amorphous Ga-Zn mixed oxide with a molar Ga-to-Zn ratio of 1:1, Zn atom (neighbours O at 1.88, 1.93, 1.99 and 2.07 Å; nearest metal Zn at 2.63 Å), quenched structure 3, no defects by r2SCAN ΔSCF (remark: not checked against measurements; a learned potential made the glass) → EB(Zn 2p) − ⟨EB(Zn 2p, defect-free film)⟩ 0.02 eV
amorphous Ga-Zn mixed oxide with a molar Ga-to-Zn ratio of 1:5, Zn atom (with a share of the trapped electrons; neighbours O at 1.99, 2.15 and 2.16 Å; nearest metal Zn at 2.76 Å; 1.79 Å from the defect) at an O vacancy (charge 0; the missing O was bonded to 4 Zn; nearest metals Zn at 1.5 Å, Zn at 1.8 Å, Zn at 1.9 Å, Zn at 2.5 Å and Zn at 3.3 Å) by r2SCAN ΔSCF (remark: not checked against measurements; a learned potential made the glass) → EB(Zn 2p) − ⟨EB(Zn 2p, defect-free film)⟩ 0.49 eV
amorphous Ga-Zn mixed oxide with a molar Ga-to-Zn ratio of 2:1, Zn atom (with a share of the trapped electrons; neighbours O at 2.01, 2.01 and 2.23 Å; nearest metal Ga at 2.49 Å; 1.6 Å from the defect) at an O vacancy (charge 0; the missing O was bonded to 2 Ga and 1 Zn; nearest metals Zn at 1.6 Å, Ga at 1.7 Å, Ga at 2.4 Å, Ga at 3.1 Å and Ga at 3.2 Å) by r2SCAN ΔSCF (remark: not checked against measurements; a learned potential made the glass) → EB(Zn 2p) − ⟨EB(Zn 2p, defect-free film)⟩ 0.32 eV
amorphous In-Zn mixed oxide with a molar In-to-Zn ratio of 1:3, Zn atom (neighbours O at 1.96, 2.08, 2.09 and 2.22 Å; H at 1.88 Å; nearest metal Zn at 2.96 Å; 1.88 Å from the defect) at an O vacancy holding one H (charge +1; as H on metal; the missing O was bonded to 4 Zn; nearest metals Zn at 1.9 Å, Zn at 2.0 Å, Zn at 2.0 Å, Zn at 3.0 Å and Zn at 3.5 Å) by r2SCAN ΔSCF (remark: not checked against measurements; a learned potential made the glass; without the cell's charged background, about 0.2 eV higher per unit of positive charge) → EB(Zn 2p) − ⟨EB(Zn 2p, defect-free film)⟩ 0.26 eV
amorphous In-Zn mixed oxide with a molar In-to-Zn ratio of 1:5, nearest metal to an H on metal at an O vacancy holding one H (charge -1; with two electrons trapped on metals) by LAK ΔSCF on r2SCAN geometries (remark: not checked against measurements; a learned potential made the glass; without the cell's charged background, about 0.2 eV higher per unit of positive charge; most sites may ionize in a larger cell; some sites include a lasting rearrangement of the glass; most sites are probably less stable than at charge +1) → Zn 2p binding energy minus its mean value in the defect-free film (averaged over 16 Zn sites) 0.17 eV, minimum Zn 2p core-level shift (CLS) across 16 Zn sites, referenced to the mean Zn binding energy in the defect-free film -0.28 eV, highest Zn 2p core-level shift among 16 Zn sites, relative to the mean Zn 2p binding energy of the defect-free film 0.67 eV
amorphous In-Ga-Zn-O (In:Ga:Zn = 5:1:6), Zn atom (neighbours O at 2.00, 2.01, 2.09 and 2.21 Å; H at 1.71 Å; nearest metal Zn at 2.85 Å; 1.71 Å from the defect) at interstitial H (charge -1; as H on metal; nearest metals Zn at 1.7 Å, In at 1.9 Å, Zn at 2.2 Å, Zn at 3.3 Å and Zn at 3.3 Å) by HSE06 ΔSCF on r2SCAN geometries (remark: not checked against measurements; a learned potential made the glass; usually not the lowest form at this charge; without the cell's charged background, about 0.2 eV higher per unit of positive charge) → EB(Zn 2p) − ⟨EB(Zn 2p, defect-free film)⟩ 0.03 eV
InGaZnO4 with an amorphous structure, Zn atom (neighbours O at 1.83, 1.86 and 1.91 Å; nearest metal Ga at 2.94 Å; 2.4 Å from the defect) at an O vacancy (charge +2; the missing O was bonded to 4 Zn; nearest metals Zn at 2.3 Å, Zn at 2.4 Å, Zn at 2.4 Å, Zn at 3.3 Å and Zn at 3.4 Å) by HSE06 ΔSCF on r2SCAN geometries (remark: not checked against measurements; a learned potential made the glass; without the cell's charged background, about 0.2 eV higher per unit of positive charge) → EB(Zn 2p) − ⟨EB(Zn 2p, defect-free film)⟩ 0.47 eV
amorphous In-Zn mixed oxide with a molar In-to-Zn ratio of 1:1, Zn atom (neighbours O at 1.97, 1.99, 2.01 and 2.13 Å; nearest metal Zn at 2.85 Å; 2.23 Å from the defect) at interstitial H (charge +1; as a hydroxyl; nearest metals Zn at 2.2 Å, In at 2.6 Å, In at 2.7 Å, In at 2.7 Å and In at 2.9 Å) by HSE06 ΔSCF on r2SCAN geometries (remark: not checked against measurements; a learned potential made the glass; without the cell's charged background, about 0.2 eV higher per unit of positive charge) → EB(Zn 2p) − ⟨EB(Zn 2p, defect-free film)⟩ 0.31 eV
amorphous Ga-Zn mixed oxide with a molar Ga-to-Zn ratio of 1:2, Zn atom (neighbours O at 1.98 and 2.10 Å; H at 1.56 Å; nearest metal Zn at 2.71 Å; 1.56 Å from the defect) at an O vacancy with one H 2.6 Å away (charge -1; as H on metal; the missing O was bonded to 4 Zn; the metals nearest to the vacant site are Zn at 1.5 Å, Zn at 1.6 Å, Zn at 1.8 Å, Zn at 2.1 Å and Zn at 3.5 Å) by HSE06 ΔSCF on r2SCAN geometries (remark: not checked against measurements; a learned potential made the glass; metals trap two of the electrons, and in HSE06 such forms are almost never as stable as charge +1; without the cell's charged background, about 0.2 eV higher per unit of positive charge) → EB(Zn 2p) − ⟨EB(Zn 2p, defect-free film)⟩ 0.01 eV
bilayer of a-HfO2 on top of a-InGaZn4O7, Zn atom (bonded to 4 O at 1.95 to 2.12 Å; 2.0 Å from the defect's centre; 1.5 Å into the amorphous InGaZn4O7 from the interface) at an O vacancy (charge 0; 0.6 Å into the amorphous InGaZn4O7 from the interface) in a stack by PBEsol ΔSCF on HSE06 geometries (remark: atoms' shifts narrowly missed their lab check; one small model of the interface) → ΔBE (Zn 2p, same atom, with defect minus without) -0.09 eV, Zn 2p core-level shift in the initial-state approximation, with respect to the same atom in the absence of the defect 0.16 eV, final-state term of ΔEB(Zn 2p) relative to the same atom in the defect-free model -0.25 eV
amorphous In-Ga-Zn-O (In:Ga:Zn = 1:1:4), Zn atom (neighbours O at 1.92, 1.93, 1.99 and 2.11 Å; nearest metal Zn at 2.91 Å; 2.34 Å from the defect) at interstitial H (charge +1; as a hydroxyl; nearest metals Zn at 2.3 Å, Ga at 2.6 Å, Ga at 2.7 Å, In at 2.9 Å and Zn at 2.9 Å) by HSE06 ΔSCF on r2SCAN geometries (remark: not checked against measurements; a learned potential made the glass; without the cell's charged background, about 0.2 eV higher per unit of positive charge) → EB(Zn 2p) − ⟨EB(Zn 2p, defect-free film)⟩ -0.02 eV
amorphous In-Ga-Zn-O (In:Ga:Zn = 2:1:3), Zn atom (neighbours O at 1.99, 2.01 and 2.06 Å; H at 1.56 Å; nearest metal Zn at 3.03 Å; 1.56 Å from the defect) at an O vacancy holding two H (charge 0; as two H on metals; the missing O was bonded to 3 In and 1 Zn; nearest metals In at 2.0 Å, In at 2.1 Å, Zn at 2.5 Å, In at 2.6 Å and Zn at 3.2 Å) by LAK ΔSCF on r2SCAN geometries (remark: not checked against measurements; a learned potential made the glass) → EB(Zn 2p) − ⟨EB(Zn 2p, defect-free film)⟩ -0.20 eV
amorphous In-Ga-Zn oxide (In:Ga:Zn = 4:1:1), Zn atom (neighbours O at 1.95, 1.96, 1.97 and 2.00 Å; nearest metal In at 3.02 Å; 2.5 Å from the defect) at interstitial H (charge +1; as a hydroxyl; nearest metals Zn at 2.5 Å, In at 2.6 Å, In at 2.6 Å, In at 3.3 Å and Zn at 3.4 Å) by r2SCAN ΔSCF (remark: not checked against measurements; a learned potential made the glass; without the cell's charged background, about 0.2 eV higher per unit of positive charge) → EB(Zn 2p) − ⟨EB(Zn 2p, defect-free film)⟩ -0.25 eV
cubic ZnS, Pb at the Zn position (PbZn), charge +2, atom: Zn with 4 S at 2.30 to 2.42 Å, 3.9 Å from the defect by HSE06 ΔSCF on r2SCAN geometries (remark: such values missed their lab check, which had only other elements) → binding-energy shift of the Zn 2p photoemission peak from its position in the defect-free material 0.85 eV
amorphous In-Zn oxide (In:Zn = 1:2), Zn atom (neighbours O at 1.97, 2.00 and 2.04 Å; H at 1.67 Å; nearest metal Zn at 2.79 Å; 1.67 Å from the defect) at an O vacancy holding one H (charge +1; as H on metal; the missing O was bonded to 4 Zn; nearest metals Zn at 1.9 Å, Zn at 1.9 Å, Zn at 2.4 Å, Zn at 3.1 Å and Zn at 3.2 Å) by LAK ΔSCF on r2SCAN geometries (remark: not checked against measurements; a learned potential made the glass; without the cell's charged background, about 0.2 eV higher per unit of positive charge) → EB(Zn 2p) − ⟨EB(Zn 2p, defect-free film)⟩ 0.63 eV
amorphous Ga-Zn mixed oxide with a molar Ga-to-Zn ratio of 5:1, Zn atom (neighbours O at 1.93, 1.97, 2.03 and 2.05 Å; nearest metal Ga at 3.04 Å), quenched structure 4, no defects by HSE06 ΔSCF on r2SCAN geometries (remark: not checked against measurements; a learned potential made the glass) → EB(Zn 2p) − ⟨EB(Zn 2p, defect-free film)⟩ -0.37 eV
amorphous In-Ga-Zn oxide (In:Ga:Zn = 2:1:2), nearest metal to an H on metal at an O vacancy holding two H (charge 0) by r2SCAN ΔSCF (remark: not checked against measurements; a learned potential made the glass; most sites include a lasting rearrangement of the glass) → Zn 2p binding energy minus its mean value in the defect-free film (averaged over 4 Zn sites) 0.39 eV, minimum Zn 2p core-level shift (CLS) across 4 Zn sites, referenced to the mean Zn binding energy in the defect-free film -0.12 eV, highest Zn 2p core-level shift among 4 Zn sites, relative to the mean Zn 2p binding energy of the defect-free film 0.71 eV, Zn 2p XPS BE shift variability between sites where the probed atom is Zn (1 SD, n = 4) 0.39 eV
amorphous In-Ga-Zn oxide (In:Ga:Zn = 3:2:1), Zn atom (with a share of the trapped electrons; neighbours O at 1.94, 2.00 and 2.19 Å; nearest metal Ga at 2.53 Å; 1.48 Å from the defect) at an O vacancy (charge 0; the missing O was bonded to 1 In, 1 Ga and 1 Zn; nearest metals Zn at 1.5 Å, Ga at 1.7 Å, In at 2.5 Å, In at 3.1 Å and Ga at 3.4 Å) by HSE06 ΔSCF on r2SCAN geometries (remark: not checked against measurements; a learned potential made the glass) → EB(Zn 2p) − ⟨EB(Zn 2p, defect-free film)⟩ 0.25 eV
amorphous In-Ga-Zn oxide (In:Ga:Zn = 1:2:1), Zn atom (with a share of the trapped electrons; neighbours O at 1.94, 1.97 and 2.00 Å; nearest metal Ga at 2.51 Å; 1.54 Å from the defect) at an O vacancy (charge 0; the missing O was bonded to 2 In and 1 Ga; nearest metals Zn at 1.5 Å, Ga at 1.8 Å, In at 2.2 Å, In at 2.4 Å and In at 3.7 Å) by HSE06 ΔSCF on r2SCAN geometries (remark: not checked against measurements; a learned potential made the glass) → EB(Zn 2p) − ⟨EB(Zn 2p, defect-free film)⟩ 0.26 eV
amorphous In-Ga-Zn oxide (In:Ga:Zn = 1:1:2), Zn atom (with a share of the trapped electrons; neighbours O at 1.96, 2.03 and 2.06 Å; nearest metal Zn at 2.50 Å; 1.63 Å from the defect) at an O vacancy (charge 0; the missing O was bonded to 1 In and 2 Zn; nearest metals Zn at 1.6 Å, Zn at 1.6 Å, In at 2.1 Å, Zn at 2.8 Å and In at 3.0 Å) by HSE06 ΔSCF on r2SCAN geometries (remark: not checked against measurements; a learned potential made the glass) → EB(Zn 2p) − ⟨EB(Zn 2p, defect-free film)⟩ -0.25 eV
bilayer of a-Al2O3 on top of a-InGaZn4O7, Zn atom (bonded to 3 O at 1.91 to 1.97 Å and 1 F at 2.07 Å; bonded to the added F; 1.5 Å into the amorphous InGaZn4O7 from the interface) at an O vacancy with added F (charge +1; 0.3 Å into the amorphous Al2O3 from the interface) in a stack by HSE06 ΔSCF (remark: atoms' shifts narrowly missed their lab check; one small model of the interface) → ΔBE (Zn 2p, same atom, with defect minus without) 0.53 eV
bilayer of a-Al2O3 on top of a-In3GaZn2O8, Zn atom (bonded to 4 O at 1.88 to 2.02 Å; 1.5 Å from the defect's centre; 2.3 Å into the amorphous In3GaZn2O8 from the interface) at an In vacancy with added H (charge -2; 2.3 Å into the amorphous In3GaZn2O8 from the interface) in a stack by PBEsol ΔSCF on HSE06 geometries (remark: atoms' shifts narrowly missed their lab check; one small model of the interface; includes a wider rearrangement of the stack; atoms move off their sites) → Zn 2p binding energy shift relative to the average inside the defect-free amorphous In3GaZn2O8 -0.42 eV, Zn 2p initial-state shift with respect to the average binding energy in the interior of the amorphous In3GaZn2O8 without the defect -0.49 eV, total minus initial-state Zn 2p BE shift, both measured from the mean line inside the amorphous In3GaZn2O8 with the defect absent 0.07 eV
amorphous In-Ga-Zn-O (In:Ga:Zn = 1:3:2), Zn atom (with a share of the trapped electrons; neighbours O at 1.96, 2.02 and 2.10 Å; nearest metal Zn at 2.48 Å; 1.66 Å from the defect) at an O vacancy with one H 2.6 Å away (charge -1; as H on metal; the missing O was bonded to 1 Ga and 3 Zn; the metals nearest to the vacant site are Ga at 1.5 Å, Zn at 1.7 Å, Zn at 1.8 Å, Zn at 3.0 Å and Ga at 3.3 Å) by LAK ΔSCF on r2SCAN geometries (remark: not checked against measurements; a learned potential made the glass; metals trap two of the electrons, and in HSE06 such forms are almost never as stable as charge +1; without the cell's charged background, about 0.2 eV higher per unit of positive charge) → EB(Zn 2p) − ⟨EB(Zn 2p, defect-free film)⟩ -0.02 eV
amorphous In-Ga-Zn-O (In:Ga:Zn = 2:3:1), Zn atom (neighbours O at 1.96, 1.97 and 2.06 Å; H at 1.82 Å; nearest metal Ga at 2.97 Å; 1.82 Å from the defect) at an O vacancy with one H 2.5 Å away (charge -1; as H on metal; the missing O was bonded to 2 In, 1 Ga and 1 Zn; the metals nearest to the vacant site are In at 1.6 Å, Ga at 1.7 Å, Zn at 2.3 Å, In at 2.6 Å and In at 3.5 Å) by LAK ΔSCF on r2SCAN geometries (remark: not checked against measurements; a learned potential made the glass; metals trap two of the electrons, and in HSE06 such forms are almost never as stable as charge +1; without the cell's charged background, about 0.2 eV higher per unit of positive charge) → EB(Zn 2p) − ⟨EB(Zn 2p, defect-free film)⟩ 0.29 eV